[r2SCAN (VASP, unrelaxed, k points: 4, spin orbit: False)] Sb-doped a-Ti0.33(Si,Ge)0.67/Si0.5Ge0.5 junction (dopant in place of Ge at film site 1, adjacent to 1 Ti and 4 Ge, sample 2): segregation energy from the bulk = -1.24 eV, shift of the electron barrier = -0.188 eV
[HSE06 + spin-orbit coupling] substitutional Ga on Si site 5 (5 Ti and 3 Si neighbors) in the film of the amorphous Ti0.50Si0.50/Si contact (sample 1): segregation energy from the bulk = -1.00 eV, shift of the electron barrier = -0.045 eV
[HSE06 + spin-orbit coupling] a-Ti0.62(Si,Ge)0.38/Si0.5Ge0.5 contact sample no. 1 with P_Ge at film site no. 1 (3 Ti + 2 Si coordination): segregation energy from the bulk = -1.81 eV, shift of the electron barrier = -0.119 eV
[HSE06 + spin-orbit coupling] P-for-Si substitution at plane 1, site 2 (4-fold coordinated by Si) in a-Ti0.33Si0.67-on-Si contact sample 2: segregation energy from the bulk = -0.83 eV, shift of the electron barrier = -0.235 eV
[HSE06 (our DFT code, unrelaxed)] B substituting for Si in the amorphous Ti0.50(Si,Ge)0.50 contact film on Si0.5Ge0.5 (site 4 with 3 Ti, 1 Ge and 2 Si neighbors, wide sample 9): segregation energy from the bulk = -0.35 eV, shift of the electron barrier = 0.02 eV
[HSE06 (our DFT code, unrelaxed)] Al-for-Ge substitution at plane 4, site 3 (1 Ge + 3 Si coordination) in a-Ti0.50(Si,Ge)0.50-on-Si0.5Ge0.5 contact sample 4: segregation energy from the bulk = -0.39 eV, shift of the electron barrier = 0.696 eV
[r2SCAN (VASP, unrelaxed, k points: 4)] As for Ge in plane 4 (site 3, with 1 Ge and 3 Si as neighbours) at a contact of amorphous Ti0.50(Si,Ge)0.50 on Si0.5Ge0.5, sample 2: segregation energy from the bulk = -0.39 eV, shift of the electron barrier = -0.369 eV
[r2SCAN (our DFT code, unrelaxed, k points: 2)] Ga-for-Ge substitution at plane 4, site 3 (1 Ge + 3 Si coordination) in a-Ti0.50(Si,Ge)0.50-on-Si0.5Ge0.5 contact sample 4: segregation energy from the bulk = -0.26 eV, shift of the electron barrier = 0.598 eV
[r2SCAN (VASP, relaxed)] As in a void on the film side of the a-Ti0.50Si0.50/Si interface (sample 17, site 3, coordinated by 4 Ti and 4 Si): segregation energy from the bulk = -0.29 eV, shift of the electron barrier = 0.004 eV, volume added by the dopant = 15.5 Å³
[HSE06 (our DFT code, unrelaxed, k points: 2, spin orbit: False)] Sn-for-Si substitution at plane 4, site 1 (4-fold coordinated by Si) in a-Ti0.50Si0.50-on-Si contact sample 14: segregation energy from the bulk = -0.04 eV, shift of the electron barrier = -0.008 eV
[r2SCAN (VASP, relaxed)] Se substituting for Si in atomic plane 3 of the interface between amorphous Ti0.33(Si,Ge)0.67 and Si0.5Ge0.5 (site 1, coordinated by 3 Ge and 1 Si, sample 4): segregation energy from the bulk = -1.15 eV, shift of the electron barrier = -0.571 eV, volume added by the dopant = 5.57 Å³
[r2SCAN (VASP, relaxed, k points: 4, spin orbit: False)] Sb in a void on the film side of the a-Ti0.50Si0.50/Si interface (sample 23, site 1, coordinated by 4 Ti and 5 Si): segregation energy from the bulk = -0.92 eV, shift of the electron barrier = -0.055 eV, volume added by the dopant = 15.3 Å³
[HSE06 + spin-orbit coupling] B-for-Si substitution at plane 5, site 2 (4-fold coordinated by Si) in a-Ti0.50Si0.50-on-Si contact sample 20: segregation energy from the bulk = -0.43 eV, shift of the electron barrier = 1.362 eV
[r2SCAN (our DFT code, on VASP's structure, k points: 4, spin orbit: False)] Sn substituting for Si in atomic plane 4 of the interface between amorphous Ti0.50(Si,Ge)0.50 and Si0.5Ge0.5 (site 1, coordinated by 2 Ge and 2 Si, sample 13): segregation energy from the bulk = -0.03 eV, shift of the electron barrier = -0.05 eV
[r2SCAN (our DFT code, unrelaxed)] substitutional C on Si site 12 (8 Ti and 1 Si neighbors) in the film of the amorphous Ti0.50Si0.50/Si contact (sample 18): segregation energy from the bulk = -0.12 eV, shift of the electron barrier = -0.02 eV
[HSE06 + spin-orbit coupling] S for Si in plane 4 (site 3, with 2 Ge and 2 Si as neighbours) at a contact of amorphous Ti0.50(Si,Ge)0.50 on Si0.5Ge0.5, wide sample 6: segregation energy from the bulk = -0.75 eV, shift of the electron barrier = -0.617 eV
[HSE06 + spin-orbit coupling] In for Si in plane 1 (site 2, with 1 Ti, 2 Ge and 2 Si as neighbours) at a contact of amorphous Ti0.33(Si,Ge)0.67 on Si0.5Ge0.5, sample 2: segregation energy from the bulk = -0.81 eV, shift of the electron barrier = -0.006 eV
[r2SCAN (VASP, unrelaxed)] Se for Si in plane 1 (site 2, with 2 Ti and 3 Si as neighbours) at a contact of amorphous Ti0.50Si0.50 on Si, sample 13: segregation energy from the bulk = -1.51 eV, shift of the electron barrier = -0.215 eV
[HSE06 (VASP, unrelaxed, k points: 4)] B for Si in plane 1 (site 3, with 3 Co and 2 Si as neighbours) at a contact of amorphous Co0.50Si0.50 on Si, sample 4: segregation energy from the bulk = -0.59 eV, shift of the electron barrier = 0.08 eV
[r2SCAN (VASP, unrelaxed)] In for Si in plane 1 (site 2, with 3 Co and 4 Si as neighbours) at a contact of amorphous Co0.50Si0.50 on Si, sample 1: segregation energy from the bulk = -0.36 eV, shift of the electron barrier = -0.01 eV